DFT results

Compound & Space group & System & Method & Remark & Result \\
\hline
CrMoRu6 & P-6m2 & +3% uniaxial strain along [11-20], other dimensions held & TM & - & DOS near E_F (about ±0.2 eV) 1.124 states/eV per atom \\
rhombohedral GeSb2Te4 (GST-124) & R-3m & biaxially strained by +4.5% in the (0001) plane, cell otherwise fixed & DFT (r2SCAN) & - & DOS near E_F (about ±0.2 eV) 0.409 states/eV per atom; average in-plane stress (tensile positive) 3.912 GPa \\
triclinic C14H12O8S4 & P-1 & biaxial ε_∥ = -2%, (001) plane & r2SCAN+D3(BJ) & doubtful & conduction-band effective mass 3.49 mₑ \\
alpha-tungsten monoboride & I41/amd & +1.5% [100] uniaxial strain & DFT-PBEsol & - & DOS near E_F (about ±0.2 eV) 0.298 states/eV per atom; E(ε) − E(0) 2.865 meV per atom; uniaxial normal stress (compression negative) 6.134 GPa \\